- hydrogen-terminated silicon (111) surface (one H per topmost atom) after replacing 2.6 hydrogen atoms per square nanometer with fluorine, recoil ejection of SiF from the surface, entire SiF fragment knocked perpendicularly away from the surface, initially held by 3 Si–Si bonds with its Si atom 1.62 Å lower than the highest atom, lateral cell area 1.15 nm², 0 K: PBEsol on r2SCAN geometries (remark: the same calculation in r2SCAN missed its lab check on differences between elements' cohesive energies) frozen-atom removal energy (to take neutral SiF far away with every atom frozen) 6.09 eV